DFT results

AlBN2 [P3m1, trigonal] ([1-100], [11-20] shear strain component = +0.75%) was studied in HSE06@PBE, where its calculated lowest direct band-gap energy E_dir equals 6.365 eV.
Fe7Ni [P-6m2, hexagonal] was studied in MACE-MPA-0 (machine-learned potential), where its heat of formation equals 0.1 eV/atom.
Within PBE+U, GdCu10P4 [C2/m] is found to have a largest local spin magnetic moment μ_spin of 6.920 Bohr magnetons.
Within DFT (PBE), RuNi3Cu2Al4 [P3m1, trigonal] is found to have a calculated energy band gap of 0.0 eV.
TaSiC2 [P3m1] (P3m1 order with 12% unlike pairs) was studied in PET-OMAD-S (machine-learned potential), where its heat of formation equals 0.0 eV/atom.
Ge5Si [Imm2] (-3% uniaxial strain along [100]) was studied in DFT (r2SCAN), where its calculated energy band gap equals 0.3 eV.
Within DFT (PBEsol), HfWN2 [P-3m1] is found to have a heat of formation of -0.9 eV/atom.
L10 PdMn [P4/mmm, tetragonal] was studied in DFT-LDA (remark: not the ground state), where its electronic DOS in a window of about ±0.2 eV centered on the Fermi energy equals 0.503 states/eV per atom, its mean carrier speed at the Fermi energy equals 4.984 10⁵ m/s, its spin polarisation near the Fermi level equals -46.07 % and its largest local spin magnetic moment μ_spin equals 3.760 Bohr magnetons. Measurements on PdMn (CuAuI type, P4/mmm) find an ordered moment of 4.4 μB (for Mn, 298 K, neutron diffraction).
Mn3FeCu3O8 [P-1, triclinic] was studied in DFT (r2SCAN), where its largest local spin magnetic moment μ_spin equals 4.310 Bohr magnetons.
Within DFT (r2SCAN), RbTl2CrO3 [Pnma, orthorhombic] is found to have a largest local spin magnetic moment μ_spin of 2.780 Bohr magnetons.
AgNdO2 [I4_1/amd, tetragonal] was studied in DFT (PBE), where its V/N equals 16 Å3/atom.
PbZnTe2 [R3m, rhombohedral] was studied in DFT (PBE) (remark: doubtful: it includes the strain energy of another functional's geometry), where its heat of formation equals -0.3 eV/atom.